1. Na10TaW2SbS16 in I-4, #82: r²SCAN E_form -1.1 eV per atom
2. HfNiSb in P63mc, #186: r²SCAN mass density 10.76 g/cm³, ΔE vs. competing phases 95 meV per atom, cohesive energy E_c 5.09 eV per atom, density of states at the Fermi level 0.30 per eV per atom
3. Lu2Mo3O12 in C2/c: r²SCAN E_form -2.7 eV per atom
4. WCo2Be in Fm-3m, (331) surface: r²SCAN surface energy 3.2 J m⁻²
5. Hf3TaFe4Sn4 in P-43m, #215: r²SCAN volume per atom 20 A^3/atom
6. MgGaF5 in C2/c, (11-2) surface: r²SCAN E_ads of CO (this calculation's functional) -0.48 eV
7. A-type Y2O3 in P-3m1: r2SCAN for the defects, against the other code's G0W0 band edges Fermi-level limit for hole doping measured upward from the one-shot GW valence band top 1.77 eV, E_CBM(G0W0) − E_F at the n-type doping limit 0.17 eV
8. Ba2PbTiO6 in R-3m, #166: r²SCAN volume per atom 14 A^3/atom
9. CaPt2Sn3 in Pn-3m, #224: PBEsol shear modulus 41 GPa, Young modulus 107 GPa
10. NaB6 in Pm-3m: r²SCAN volume per atom 10 A^3/atom
11. Ca4Fe14O25 in P321, #150: r2SCAN+U E_form -2.0 eV per atom
12. Cs6Zn2O5 in Cm, #8: r2SCAN+rVV10 depth of the electron polaron state below the conduction band minimum 1.05 eV, E_ST (electron) 0.09 eV, energy level below the CBM of an electron self-trapped on Zn 1.05 eV
13. BeTeO4 in I-4, #82, no spin: r²SCAN E_form -1.5 eV per atom
14. Hf6W3Mo2Re6Zn in R-3m, #166, pair: Mo Re: a learned potential minimum MLIP antisite pair formation energy (cells relaxed with the MLIP, not with DFT) -0.11 eV, machine-learned potential energy difference, lowest competing ordering minus the given structure, in cells relaxed by that potential and not by DFT (smallest cells, or any size if clearly below that structure) -11 meV per atom
15. Ge3I4Br2 in Fdd2, #43: r2SCAN+rVV10 E_form -0.4 eV per atom
16. NbReO6 in P21/m, #11: G₀W₀@r2SCAN calculated G₀W₀ quasiparticle band gap 2.36 eV
17. Ba3La2Sc5O13 in P4/mmm, #123: r²SCAN total magnetic moment per atom 0.0 μB/atom
18. Ti2Pt2PbSn in P-4m2, #115: r2SCAN+rVV10 mass density 11.19 g/cm³, ΔE vs. competing phases 31 meV per atom, cohesive energy E_c 5.51 eV per atom
19. LiZrNiIn in F-43m, #216: r²SCAN shear modulus 75 GPa, Young modulus 184 GPa
20. GaSbO4 in I41md, #109: r2SCAN+rVV10 total magnetic moment per atom 0.0 μB/atom
21. Ag2CdSnPo4 in I-42m, #121: r2SCAN+rVV10 E_form 0.0 eV per atom
22. Mn40Fe15P in P1, #1: r²SCAN mass density 6.75 g/cm³, ΔE vs. competing phases 100 meV per atom, cohesive energy E_c 3.55 eV per atom, density of states at the Fermi level 0.67 per eV per atom
23. chalcopyrite BeCN2 in I-42d, #122, Cu interstitial: the study of a defect (r2SCAN, against HSE06's band edges) defect formation energy at mid-gap under the most favorable growth conditions 9.49 eV, mid-gap formation enthalpy ΔH_f of the Cu interstitial (Δμ_Cu = 0 relative to the element) 9.49 eV
24. Hg8Cd7PdO16 in P21/c, #14, no spin: HSE06 E_form -0.6 eV per atom